First-principles data

* SnGe₁₁ in C222, neutral germanium vacancy defect (site 4 of 5), 24-atom cell: r2SCAN density of states within about 0.4 eV of the Fermi energy 0.230 states/eV per atom
* BaPtBi in P6̄m2, neutral hydrogen interstitial, 24-atom cell: PBEsol density of states within about 0.4 eV of the Fermi energy 0.621 states/eV per atom
* BaRh₂SnAs in I4mm, phosphorus incorporated on the arsenic sublattice, 1 in 5: optB88-vdW density of states within about 0.4 eV of the Fermi energy 0.488 states/eV per atom
* BaAgSi in P2₁3: OFR2 density of states within about 0.4 eV of the Fermi energy 0.526 states/eV per atom
* PtPd₉Sn₂ in P4/mmm, indium incorporated on the tin sublattice, 1 in 4: r²SCAN+SOC density of states within about 0.4 eV of the Fermi energy 0.826 states/eV per atom
* hexagonal MnCoGe, iridium incorporated on the cobalt sublattice, 1 in 12: PBEsol density of states within about 0.4 eV of the Fermi energy 0.775 states/eV per atom, spin polarisation of the electronic states near the Fermi level -11.62 %, total magnetization of the cell 34.71 μB, highest spin moment of any atom 2.586 μB
* TiNbCo4 in C2/m, neutral N interstitial, 36-atom cell: SOGGA density of states within about 0.4 eV of the Fermi energy 1.235 states/eV per atom
* Ta4FeP in P4/mcc: LDA density of states within about 0.4 eV of the Fermi energy 0.855 states/eV per atom
* La₃YGa₄ in P4/mmm, neutral carbon interstitial, 32-atom cell: LDA density of states within about 0.4 eV of the Fermi energy 0.622 states/eV per atom
* TiTa₂NiSi₄ in Pmm2, molybdenum incorporated on the titanium sublattice, 1 in 4: N12 density of states within about 0.4 eV of the Fermi energy 0.548 states/eV per atom
* YPd7Si2 in I4/mmm, neutral O interstitial, 30-atom cell: r2SCAN density of states within about 0.4 eV of the Fermi energy 0.275 states/eV per atom
* V₁₀Si₆C in P3̄1m, tungsten incorporated on the vanadium sublattice (site 3 of 3), 1 in 20: r²SCAN+SOC density of states within about 0.4 eV of the Fermi energy 0.657 states/eV per atom